DFT results

Si–Ge bond-breaking step for Si(OSiH3)3-GeH3 + OH⁻ in aqueous solution (cluster model of the SiGe underlying the native oxide), 3 additional explicit water molecules, 1 M etchant, associative mechanism / ωB97M-V/SMD//B3LYP-D4 (remark: this method missed its lab check; ωB97M-V's barriers for Ge and SiGe are far above those from measured etch rates) / Δ‡G at 25 °C (greatest increase from the reactants or any preceding local minimum) 43.9 kJ/mol / log10 of the pseudo-first-order Eyring rate constant per bond in s⁻¹ at 25 °C and 1 mol/L etchant 5.1 / base-10 logarithm of the second-order rate constant per bond in L/(mol·s) from the Eyring equation at 25 °C and infinite dilution 5.1
CH2NH2 on Ni(111) / rev-vdW-DF2 (remark: this method missed its lab check) / energy of formation from CH4(g), NH3(g) and H2(g) 0.52 eV
c-boron nitride, boron–nitrogen divacancy (V_B–V_N), charge -1, spin 1/2, about Cs symmetry, nucleus: B with 4 N at 1.52 to 1.59 Å, 1.52 Å from the atom with the most spin, mean of 2 alike / r2SCAN on HSE06 geometries / e²qQ/h for ¹¹B -0.55 MHz / atomic spin population (Voronoi partitioning) -0.006 electrons
clean Cu(111) surface, reaction HfCpCl3 → Hf(C5H5)Cl2* + Cl* (HfCpCl3 = trichloro(cyclopentadienyl)hafnium) at a full inhibitor layer of aniline (bound by aniline → C6H6N* + ½ H2; 5.4 per nm²), less one molecule per cell,, surface cell area 1.48 nm² / r2SCAN+rVV10 (remark: not checked against measurements) / ΔE‡ relative to the separated reactants 1.50 eV / activation barrier from the adsorbed state 2.05 eV / change in transition-state energy due to the inhibitor (inhibited − uninhibited, most favorable site on each) 2.59 eV / reaction energy to the adsorbed products, relative to the separated reactants 0.08 eV
silicon-I, boron–iron defect pair (B_Si–Fe_i), charge 0, spin 3/2, about C3v symmetry, nucleus: Si with 4 Si at 2.36 to 2.47 Å and 1 Fe at 2.41 Å, 2.41 Å from the atom with the most spin, mean of 3 alike / r2SCAN on HSE06 geometries / atomic spin population (Voronoi partitioning) 0.077 electrons
rhombohedral LaAlO3 in R-3c, Cu on Al's site, in its lowest form at each charge / HSE06 (remark: rough, as the host's stress is far from linear; the supercell may bias an open shell's anisotropy; not checked against measurements) / biaxial strain coefficient of the formation energy, (001) plane, tensile strain positive, charge state q = 0 -84 meV/% / strain coefficient of the formation energy for uniaxial stress along [100], tension positive, charge state q = 0 -18 meV/%
Si2N2O in Cmc21, B on Si's site next to a vacancy of O, charge -1, atom: B with 3 N at 1.49 to 1.50 Å, part of the defect / r2SCAN (remark: the vacancy's electrons may be shared out unevenly) / net Bader charge on B in the ground state 2.21 e
W native oxide, modeled as a-WO3 with 4.1 OH/nm², inhibitor layer of (dimethylamino)trimethylsilane (bound by SiMe3(NMe2) + H* → SiC3H9* + C2H7N), surface cell area 1.46 nm² / ωB97M-V//r2SCAN+rVV10 (remark: r2SCAN+rVV10 missed its lab check on layers' densities and losses; one patch of a glass that a learned potential made; sensitive to the site) / saturation coverage, until sites run out or further molecules gain over 1.0 eV less than the first 2.7 molecules per nm²
gas-phase dissociative ionization e⁻ + CoCl(tmeda) → CoCl + tmeda⁺ + 2 e⁻, tmeda: tetramethylethylenediamine / ωB97M-V//ωB97X-D3(BJ) (remark: not checked against measurements; the double hybrid and the other functionals disagree) / thermochemical threshold at 0 K 9.32 eV
AlSb (aluminum antimonide) in F-43m, hydrogen in an interstitial position (H_i), q = -1, n_def = 1 × 10²⁰ cm⁻³, no scattering by free carriers / PBEsol (partly with r2SCAN force constants) + T-matrix and Boltzmann transport (remark: the same calculation in r2SCAN missed its lab check on dopants that give free carriers; the defect's scattering is probably a little low) / k_L (T = 200 K) 33.3 W/mK / k_L (T = 400 K) 18.1 W/mK / k_L (T = 600 K) 12.3 W/mK
gas-phase reaction W(NtBu)2(NMe2)2 → W(NtBu)2H(NMe2) + MeN=CH2 / PBE0-D3(BJ) (remark: not checked against measurements) / single-step barrier height in enthalpy at 298 K 213.2 kJ/mol / one-step activation entropy at 298 K and 1 bar -23 J/(mol K)
nitrided SiO2 on 4H-SiC(11-20), O atom (bonded to 2 Si at 1.62 Å with an angle of 132°; 5.5 Å into the amorphous SiO2 from the interface) in a stack / PBEsol ΔSCF on HSE06 geometries (remark: atoms' shifts narrowly missed their lab check; one small model of the interface) / ΔE_B(O 1s) referenced to the average line position inside the a-SiO2 layer 0.03 eV / initial-state O 1s CLS (vs. a-SiO2 interior average) 0.02 eV / final-state term of ΔE_B(O 1s) relative to the mean line inside the a-SiO2 0.01 eV
IrCl(CO)3/CH3CH(CH3)OH thermal ALD process for Ir on Ir(111), doses: 10 Pa for 2 s then 100 Pa for 10 s, with 5 s purges / a mean-field microkinetic model on r2SCAN+rVV10//rev-vdW-DF2 (worse than guessing on published processes) (remark: this model missed its lab check; the model has no sink for the precursor's carbon, so any that stays limits growth; unlimited, CVD-like growth from an endless supply of gas, with solid C favoured) / net Ir loading per cycle at T = 400 °C 170 atoms/nm²
amorphous In-Ga-Zn oxide (In:Ga:Zn = 1:1:4), O atom (bonded to 1 In and 3 Zn at 1.96 to 2.22 Å), defect-free, quenched sample 1 / r2SCAN (remark: such values missed their lab check; a learned potential made the glass) / NQCC C_Q for ¹⁷O -3.47 MHz / EFG tensor asymmetry 0.23
quartz (silicon dioxide) in P3221, arsenic–vacancy defect pair (As_Si–V_O), total spin moment of 1 μB in the 0 charge state and 0 μB in the -1 charge state / r2SCAN (remark: such values missed their lab check) / lattice relaxation energy in charge state 0, starting from the relaxed structure of charge state -1 1.51 eV / Huang-Rhys parameter for charge state 0, from the relaxed geometry of charge state -1 53 / effective phonon energy ħΩ in charge state 0, along the 0/-1 configuration coordinate 23 meV / lattice relaxation energy in charge state -1, starting from the relaxed structure of charge state 0 1.57 eV / Huang-Rhys parameter for charge state -1, from the relaxed geometry of charge state 0 52 / effective phonon energy ħΩ in charge state -1, along the 0/-1 configuration coordinate 25 meV
clean Si-Co-Si trilayer-terminated CoSi2(111), Cl atom (in Cl2W; bonded to W) of reacted WCl5 (split into Cl2W (on Co and Si), 2 × Cl (on Si) and Cl (on Co and Si)), adsorbed at an areal density of 0.91/nm² / r2SCAN on r2SCAN+rVV10 geometries (remark: other products may be lower) / Cl Bader charge (ground state) -0.51 e / Cl Bader charge (core-hole state, incl. hole charge) 0.03 e / screening electrons gained by the adsorbate with the core hole (Bader count, which overstates charge transfer) 0.85